Calculated properties

At the DFT (r2SCAN) level, HfPdCuAl in P-6m2 shows a number of 3p electrons per aluminum atom in filled states of 2.5 and an occupied Al 3p band centre relative to EF of -3.05 eV.

According to DFT (r2SCAN), NaTeF5 in Pnma has a number of 5s electrons per tellurium atom in filled states of 1.5, an occupied Te 5s band centre relative to the VBM of -7.35 eV, a number of 5p electrons per tellurium atom in filled states of 1.5, an occupied Te 5p band centre relative to the VBM of -4.34 eV, a number of 2p electrons per fluorine atom in filled states of 5.6 and an occupied F 2p band centre relative to the VBM of -2.88 eV.